Crystal	Space group	System	Theory	log10 O self-diffusivity (or upper limit) in MD simulations with a universal machine-learned force field at T = 1200 K and 2% O-site vacancy concentration [cm²/s]	log10 partial ionic conductivity of oxygen at 1200 K with 2% of O sites unoccupied (MD with a universal ML force field, value or upper bound) [S/cm]	Arrhenius activation energy of oxygen diffusivity with 2% of oxygen sites unoccupied from MD simulations using a foundation potential [eV]
orthorhombic Sr4Mn4O11	Amm2	element: O, temperature: 1200, vacancies: 2	PET-OMat, by classical dynamics	-6.97	-1.40	1.04